{"compound": "δ-SnAu", "method": "r2SCAN", "field gradient Vzz (Au) [×10²¹ V/m²]": -10.9, "field gradient's asymmetry (Au)": 0.00, "quadrupole coupling size (Au) [MHz]": 144, "highest NQR line (Au) [MHz]": 71.8}